Simulation summary

rev-vdW-DF2 run on Ir(CF3C(O)CC(CF3)O) adsorbed on Ir(111) finished: minimum Ir-Ir bond length between adsorbate and surface = 2.38 Å, minimum adsorbate–surface O–Ir distance = 2.07 Å, minimum adsorbate–surface C–Ir distance = 2.09 Å, longest O-C bond length in the adsorbate = 1.41 Å, longest C-C bond length in the adsorbate = 1.55 Å, Ir–O bond distance in the adsorbate = 1.91 Å